{"formula": "second transition state in the aqueous cleavage of the Si-Si bond of Si(SiH3)(OH)2-SiH3 (a cluster model of silicon) by HF", "case": "3 further explicit waters, etchant at 1 mol/L, associative path; at this point: Si-Si breaks and 2 H transfers", "xc": "ωB97M-V/SMD//B3LYP-D4", "WBI(Si–Si_leaving)": 0.13, "net atomic charge of the silicon centre from intrinsic atomic orbitals [e]": 1.53, "IAO-derived partial atomic charge on the Si being displaced [e]": -0.26}
{"formula": "the reaction CH3NH* → CH3* + NH* on Si-terminated TaSi2(10-12)", "xc": "rev-vdW-DF2", "remark": "not checked against measurements; the surface itself rearranges", "reaction energy with each species adsorbed separately [eV]": -0.72}
{"formula": "cubic nickel disilicide (NiSi2)", "sg": "No. 225", "case": "free-standing (100) nanofilm (thickness 0.45 nm), conduction along [011] at 300 K, 3 layers of atoms, each face ending in silicon", "xc": "RPBE on rescaled r2SCAN geometries", "remark": "not checked against measurements", "ballistic conductance per width G/W at -0.2 eV relative to the Fermi level [G₀/nm]": 8.41, "ballistic conductance per width G/W at -0.1 eV relative to the Fermi level [G₀/nm]": 8.65, "ballistic conductance per width G/W at +0.1 eV relative to the Fermi level [G₀/nm]": 8.84, "ballistic conductance per width G/W at +0.2 eV relative to the Fermi level [G₀/nm]": 8.75}
{"formula": "pseudomorphic Ag on Pt(100)", "xc": "RPBE", "remark": "the same calculation in r2SCAN+rVV10 missed its lab check on wetting", "incremental formation energy per atom of layer 1 vs. unstrained bulk metal (negative values indicate wetting) [eV]": -0.45, "incremental formation energy per atom of layer 2 vs. unstrained bulk metal [eV]": 0.00, "incremental formation energy per atom of layer 3 vs. unstrained bulk metal [eV]": 0.02, "first-monolayer wetting energy per unit area relative to the bulk metal (negative = wetting) [J m-2]": -0.90, "Eb per atom at 1 ML vs. free atoms (positive = bound) [eV]": 2.46, "subsurface burial energy of the first monolayer, per atom (negative if burial is favored) [eV]": 0.55}